Calculated properties

## AlFe (#123)
r2SCAN results
ρ: 5.46 g cm⁻³
cohesive energy of the solid: 4.33 eV/atom
DOS at the Fermi level: 0.50 per eV per atom
experiment: AlFe (Pm-3m): density 5.56 g/cm³

## Mg3UN4 (P2/c)
r2SCAN results
ρ: 6.57 g cm⁻³
energy above the lowest-energy combination of other phases: 50 meV/atom
cohesive energy of the solid: 4.98 eV/atom

## Fe2Ca11N10 (#8)
r2SCAN results
ρ: 2.87 g cm⁻³
energy above the lowest-energy combination of other phases: 39 meV/atom
cohesive energy of the solid: 4.38 eV/atom

## ZrGe2O6 (#162)
r²SCAN+rVV10 results
ρ: 5.91 g cm⁻³
energy above the lowest-energy combination of other phases: 40 meV/atom
cohesive energy of the solid: 5.98 eV/atom